DFT results

wurtzite AlN (P63mc), Li on Al's site next to interstitial H, charge +1, spin 1, about Cs symmetry, nucleus: Al with 4 N at 1.87 to 1.90 Å, 1.9 Å from the atom with the most spin, mean of 4 alike by HSE06 (remark: the ground state is unsure; the isotropic part lacks core polarization) => smallest-magnitude principal component of A(²⁷Al) -12.9 MHz, intermediate-magnitude principal value of the ²⁷Al hyperfine tensor -14.3 MHz, largest-magnitude principal value of the ²⁷Al hyperfine tensor -14.7 MHz